Calculated properties

We ran HSE06 + SOC on holes in cubic CdIn₂S₄ and found that its thermopower S with 1e+18 carriers/cm³ at 900 K is 827 μV K⁻¹, its thermopower S with 1e+19 carriers/cm³ at 900 K is 629 μV K⁻¹, its thermopower S with 1e+20 carriers/cm³ at 900 K is 431 μV K⁻¹ and its thermopower S with 1e+21 carriers/cm³ at 900 K is 234 μV K⁻¹.
When holes in Al1 Cu1 Se4 Si1 (I4̄) is calculated with HSE06 + SOC, the thermopower S with 1e+18 carriers/cm³ at 900 K is 809 μV K⁻¹, the thermopower S with 1e+19 carriers/cm³ at 900 K is 610 μV K⁻¹, the thermopower S with 1e+20 carriers/cm³ at 900 K is 412 μV K⁻¹ and the thermopower S with 1e+21 carriers/cm³ at 900 K is 215 μV K⁻¹.
When CrP2S6 (R3) (at 600 K) is calculated with r2SCAN+rVV10 (remark: metallic, and in good metals electrons carry most of the heat; the lattice part leaves out scattering by electrons, so may be too high), the lattice thermal conductivity (kL) is 3.9 W/(m·K), the isotopically pure lattice thermal conductivity is 3.9 W/(m·K), the κL at 100 nm grain size is 2.8 W/(m·K), the thermal diffusivity of the lattice is 2.0 mm²/s, the CV/V is 1.91 MJ/(m³ K) and the anharmonic phonon line width in % of frequency (heat-capacity-weighted average) is 2.2.
We ran DFT-r2SCAN on Dy₃CuSnSe₇ (dysprosium copper tin selenide) (P6₃) (absolute temperature 600 K) and found that its force from third-order IFCs as % of that from second-order IFCs at classical thermal displacements is 26, its % of heat-carrying phonon scattering from 4ph processes is 21 and its coherence contribution to lattice thermal conductivity in percent is 49.